We ran PBEsol on Nb2Ti3Ir [R-3m] (on the lattice of Zr2Ti3Ir) and found that its lowest optical phonon at the zone centre (negative if imaginary) is 62.18 cm⁻¹.

When GaAl2BN4 [I-42m] is calculated with PBEsol (remark: without LO-TO splitting), the top optical phonon is 809 cm-1.